- C$_5$H$_7$Cl$_2$N$_5$ in #62: r²SCAN+D3(BJ)+SOC hole mass (harmonic mean over directions) 1.821 m_e
- Zn$_7$S$_3$Se$_4$ in #44, +0.5% biaxial strain in the (001) plane: DFT-PBEsol hole mass (harmonic mean over directions) 0.303 m_e, energy relative to the unstrained cell 0.184 meV/atom, mean in-plane stress, positive in tension 0.419 GPa
- CsMg$_3$ZnPAs$_2$ in #25: TASK hole mass (harmonic mean over directions) 0.588 m_e
- Sc$_3$Ga$_2$Al$_2$N$_7$ in #160, +2.4% uniaxial strain along [11-20], other dimensions held: DFT-PBEsol hole mass (harmonic mean over directions) 0.536 m_e, energy relative to the unstrained cell 7.708 meV/atom, uniaxial stress, positive in tension 10.18 GPa
- CsBiTe$_2$ in #160: TASK (remark: doubtful) hole mass (harmonic mean over directions) 2.096 m_e
- C$_4$H$_5$BrN$_2$O in #2, at 3 GPa: r²SCAN+D3(BJ) hole mass (harmonic mean over directions) 2.442 m_e
- Al5As3Se3 in Pmm2, at 1.5 GPa: SCAN+rVV10 hole mass (harmonic mean over directions) 0.921 m_e
- C$_{14}$H$_{12}$Cl$_6$Si$_2$ in #2, +1% biaxial strain in the (001) plane: HSE06+D3 (remark: doubtful) hole mass (harmonic mean over directions) 4.913 m_e
- RbZnP in P-6m2: optB88-vdW hole mass (harmonic mean over directions) 0.234 m_e, shear modulus (Hill average) 31.83 GPa, Young's modulus (Hill average) 78.19 GPa, elastic constant C11 110.4 GPa, elastic constant C12 31.92 GPa
- Rb3BiAs6Se12 in P-3: r²SCAN+rVV10 hole mass (harmonic mean over directions) 1.941 m_e
- BaSr$_2$CaHf$_2$Ti$_2$O$_{12}$ in #160: DFT-r2SCAN hole mass (harmonic mean over directions) 1.355 m_e
- Cs$_2$MnF$_5$ in #123: DFT-PBEsol (remark: not the ground state; doubtful: the gap is so narrow that the bands may be inverted) hole mass (harmonic mean over directions) 1.628 m_e
- AlSb: SCAN hole mass (harmonic mean over directions) 0.188 m_e [experiment: hole mass 0.4 m_e (zincblende, 300 K)]
- In$_2$GaAlSe$_4$ in #82: TASK hole mass (harmonic mean over directions) 0.554 m_e
- In$_3$Ga$_5$Se$_5$S$_3$ in #156, at 0.5 GPa: rev-vdW-DF2 hole mass (harmonic mean over directions) 0.203 m_e
- Sr$_2$BiI in #74: WC hole mass (harmonic mean over directions) 0.181 m_e
- ordered In$_{0.2}$Ga$_{0.8}$As in #8: DFT-r2SCAN hole mass (harmonic mean over directions) 0.101 m_e
- Sn6H16O4P2 in P-1, +1.5% biaxial strain in the (100) plane: r²SCAN+D3(BJ) hole mass (harmonic mean over directions) 1.492 m_e, energy relative to the unstrained cell 0.453 meV/atom, mean in-plane stress, positive in tension 0.342 GPa
- C$_4$H$_{15}$B$_{11}$Br$_6$Si in #2: HSE06+D3 (remark: doubtful) hole mass (harmonic mean over directions) 2.492 m_e
- Lu$_2$SSe$_2$ in #71: mTASK hole mass (harmonic mean over directions) 0.439 m_e
- IBr$_3$ in #2: rev-vdW-DF2 hole mass (harmonic mean over directions) 1.843 m_e
- Ba2CN2H2 in P-3m1: rev-vdW-DF2 hole mass (harmonic mean over directions) 1.387 m_e, elastic constant C11 62.33 GPa, elastic constant C12 27.26 GPa, elastic constant C13 29.25 GPa, elastic constant C33 67.60 GPa
- TiSiC2 in P63mc, -1.5% uniaxial strain along [11-20]: mBJ (remark: doubtful) hole mass (harmonic mean over directions) 1.534 m_e
- RuInF$_6$ in #166: DFT-r2SCAN (remark: not the ground state; doubtful: the gap is so narrow that the bands may be inverted) hole mass (harmonic mean over directions) 0.281 m_e